Simulation summary

optB88-vdW+SOC predicts that La$_{2}$InFeO$_{6}$ (R$\bar{3}$) (remark: not the ground state) has a net magnetic moment μ of 0.50 μB/atom.

LDA gives TiNbSi (P4/nmm) an average volume per atom of 15.9 A^3/atom.

PET-OMAD-S (machine-learned potential) predicts that LaScPt$_{2}$Zn (I$\bar{4}$m2) (+1.5% biaxial strain in the (001) plane) has an energy relative to the unstrained structure of 3.419 meV atom⁻¹ and a direction-averaged in-plane stress σ$_{ip}$ (positive for tension) of 1.734 GPa.

r2SCAN predicts that Ni$_{2}$In$_{2}$Sb (P$\bar{3}$m1) (remark: without LO-TO splitting) has an ω$_{max}$(Γ) of 178 cm⁻¹.